Simulation summary

* cubic ZnTe(110) on a triclinic Mg2V2O7(001) substrate: r2SCAN+rVV10 work of separation W_sep 0.29 J m⁻², minimum interfacial distance 2.01 Å, interface dipole potential 0.66 eV
* hexagonal WSe2(0001) on a hexagonal TlInS2(0001) substrate: r2SCAN+rVV10 work of separation W_sep 0.21 J m⁻², minimum interfacial distance 3.49 Å, interface dipole potential 0.00 eV